Compound; Case; Theory; Remark; ¹⁷O quadrupole coupling C_Q (eQV_zz/h) [MHz]
amorphous In2O3; O atom (bonded to 4 In at 2.20 to 2.34 Å), defect-free, quenched sample 6; HSE06 on r²SCAN geometries; "such values missed their lab check; a learned potential made the glass"; -1.14